crystal & space group & method & shear modulus [GPa] & Young's modulus E [GPa] & Poisson coefficient & D$_{calc}$ [g cm⁻³] & bulk modulus under hydrostatic loading [GPa] & universal anisotropy index A^U \\
\hline
TiFeZn & I4mm & r2SCAN & 30.3 & 83.5 & 0.38 & 6.72 & 115 & 22 \\
BaCu$_2$Ge & P6$_3$/mmc & r2SCAN & 24.4 & 64.4 & 0.32 & 6.34 & 57.4 & 3.2 \\